crystal, space group, functional, result
alpha-Cu(NO3)2, -, r2SCAN meta-GGA, averaged Cu self-IFC 197 N/m; averaged N self-IFC 923 N/m; averaged O self-IFC 394 N/m
CrMoSe2S2, P-6m2, r²SCAN+rVV10, averaged Cr self-IFC 231 N/m; averaged Mo self-IFC 394 N/m; averaged Se self-IFC 145 N/m; averaged S self-IFC 200 N/m
PbSnS3, Pnma, r²SCAN+rVV10, averaged Pb self-IFC 65 N/m; averaged Sn self-IFC 168 N/m; averaged S self-IFC 109 N/m
Bi2MgSnO6 (bismuth magnesium tin oxide), #146, r2SCAN meta-GGA, averaged Bi self-IFC 184 N/m; averaged Mg self-IFC 150 N/m; averaged Sn self-IFC 423 N/m; averaged O self-IFC 166 N/m
LiBaBi, P63/mmc, r²SCAN+rVV10, averaged Li self-IFC 34 N/m; averaged Ba self-IFC 51 N/m; averaged Bi self-IFC 59 N/m
Pb(OH)Cl, Pnma, r2SCAN meta-GGA, averaged Pb self-IFC 94 N/m; averaged O self-IFC 346 N/m; averaged H self-IFC 277 N/m; averaged Cl self-IFC 30 N/m
Sr-Bi compound Sr3Bi2, #148, r²SCAN+rVV10, averaged Sr self-IFC 53 N/m; averaged Bi self-IFC 64 N/m
Sr3BCNCl2, #62, r2SCAN meta-GGA, averaged Sr self-IFC 94 N/m; averaged B self-IFC 482 N/m; averaged C self-IFC 276 N/m; averaged N self-IFC 297 N/m; averaged Cl self-IFC 50 N/m